Simulation summary

Formula, Case, Functional, Remark, Result
α-quartz SiO2(0001) hydroxylated with 9.7 geminal silanols per square nanometre, "reaction O-H* + InMe3 → O-InMe2* + CH4 (first ligand exchange), surface cell area 1.44 nm²", transition-state theory on rev-vdW-DF2//r2SCAN+rVV10, r2SCAN+rVV10 missed its lab check on barriers, "base-10 logarithm of the rate constant (s⁻¹) at 300 °C, with the adsorbed state as the initial state 9.0; base-10 logarithm of the rate constant (s⁻¹) at 400 °C, with the adsorbed state as the initial state 9.5"
amorphous Si3N4 with 4.3 NH2 and 4.3 NH per nm², "etch step (*N)2Si(OH)2 + H2O(g) + H2O(g) → (*N)Si(OH)3 + *NH + H2O(g) (H2O breaking the Si-N back bond, with a second H2O as the proton's relay; once the site has reacted with 1 H2O), at the Si that starts bonded to O at 1.63, O at 1.66, N at 1.75 and N at 1.79 Å, whose 1.75 Å bond breaks, 1.16 nm² cell", transition-state theory on rev-vdW-DF2//r2SCAN+rVV10, "r2SCAN+rVV10 missed its lab check on barriers; its edge-sharing tetrahedra may be unusually reactive; one patch of a glass that a learned potential made; one site of one small amorphous model; the surface is metastable, as it has a lower form", "log10 of the forward rate constant (s⁻¹) at 25 °C, starting from the adsorbed reactant -16.5; log10 of the forward rate constant (s⁻¹) at 250 °C, starting from the adsorbed reactant -4.6; log10 of the forward rate constant (s⁻¹) at 600 °C, starting from the adsorbed reactant 1.8"
(2×1)-reconstructed Ge(100) surface with one OH/H pair on every dimer and all OH on the same side of the row, "etch step (*Ge)2(*GeH)Ge(OH) + HF(g) + H2O(g) → (*Ge)(*GeH)GeF(OH) + *GeH + H2O(g) (HF breaking the Ge-Ge back bond, with H2O as the proton's relay), at the Ge coordinated before reaction to one O (1.80 Å) and three Ge (2.44, 2.45, 2.52 Å), the 2.44 Å bond breaking, 1.28 nm² cell", transition-state theory on HSE06-D3(BJ)//r2SCAN+rVV10, r2SCAN+rVV10 missed its lab check on barriers; a higher saddle may lie on the way, "log10 of the forward rate constant (s⁻¹) at 25 °C, starting from the adsorbed reactant -24.1; log10 of the forward rate constant (s⁻¹) at 250 °C, starting from the adsorbed reactant -8.3; log10 of the forward rate constant (s⁻¹) at 600 °C, starting from the adsorbed reactant 0.1"